Formula & Space group & Functional & Density of states at the Fermi level with spin-orbit coupling [per eV per atom] \\
\hline
La$_{5}$Ir$_{2}$Ge$_{5}$ & #12 & r²SCAN & 0.52 \\